First-principles data

We ran transition-state theory on ωB97M-V//r2SCAN+rVV10 on the reaction SiH4(g) + Cl* → H* + SiH3Cl(g) (exchange with a surface group; the two bonds swap partners) at a surface Si atom on chlorine-terminated Si(001)-2×1 surface, in-plane strain −1.5% (positive = tensile) (2.29 nm² cell) (remark: not checked against measurements) and found that its log rate (base 10, s⁻¹ per free site) with the gas at 1 Torr as the initial state, at 400 °C is -9.3, its log rate (base 10, s⁻¹ per free site) with the gas at 1 Torr as the initial state, at 600 °C is -6.4, its log rate (base 10, s⁻¹ per free site) with the gas at 1 Torr as the initial state, at 800 °C is -4.6 and its log rate (base 10, s⁻¹ per free site) with the gas at 1 Torr as the initial state, at 1000 °C is -3.3.
We ran transition-state theory on ωB97M-V//r2SCAN+rVV10 on the reaction O-TaCl4* + H2O → O-TaCl3(OH)* + HCl (co-reactant's ligand exchange; following O-H* + TaCl5 → O-TaCl4* + HCl; the grafted Ta is bonded to one O and one OH of the surface) on α-cristobalite SiO2(101) terminated by 4.9 non-geminal single silanol groups per nm² (1.63 nm² cell) (remark: r2SCAN+rVV10 missed its lab check on barriers; a lower path may exist; the products lie above the transition state) and found that its log rate (base 10, s⁻¹ per free site) with the gas at 1 Torr as the initial state, at 300 °C is 3.8, its log rate (base 10, s⁻¹ per free site) with the gas at 1 Torr as the initial state, at 400 °C is 3.6, its log10 of the rate coefficient in s⁻¹ for crossing the barrier out of the adsorbed state at 100 °C is 0.2, its log10 of the rate coefficient in s⁻¹ for crossing the barrier out of the adsorbed state at 200 °C is 3.0, its log10 of the rate coefficient in s⁻¹ for crossing the barrier out of the adsorbed state at 300 °C is 4.7 and its log10 of the rate coefficient in s⁻¹ for crossing the barrier out of the adsorbed state at 400 °C is 6.0.
We ran transition-state theory on r2SCAN+rVV10 on the reaction Si-H* + BCl3 → Si-BCl2* + HCl (ligand exchange on a hydrogen-ended surface) on H:Si0.5Ge0.5(100)-2×1 (two H per dimer, one on each atom) (1.22 nm² cell) (remark: not checked against measurements; one random arrangement of the alloy) and found that its log rate (base 10, s⁻¹ per free site) with the gas at 1 Torr as the initial state, at 100 °C is -13.8, its log rate (base 10, s⁻¹ per free site) with the gas at 1 Torr as the initial state, at 200 °C is -10.4, its log rate (base 10, s⁻¹ per free site) with the gas at 1 Torr as the initial state, at 300 °C is -8.2, its log rate (base 10, s⁻¹ per free site) with the gas at 1 Torr as the initial state, at 400 °C is -6.6, its log10 of the rate coefficient in s⁻¹ for crossing the barrier out of the adsorbed state at 100 °C is -6.3 and its log10 of the rate coefficient in s⁻¹ for crossing the barrier out of the adsorbed state at 200 °C is -2.3.